Simulation summary

HSE06 predicts that the O-Si pair (O<sub>N</sub>–Si<sub>B</sub>) in cubic boron nitride (charge +1, spin 1/2, about Cs symmetry, nucleus: B with 4 N at 1.53 to 1.57 Å, 2.51 Å from the atom with the most spin, mean of 2 alike) (remark: this charge is never the stable one; in a test radical the isotropic part was over 25% off the all-electron value) has a ¹¹B Fermi contact term A<sub>iso</sub> of 11.4 MHz and a b(¹¹B) (A∥ = a + 2b) of 0.95 MHz.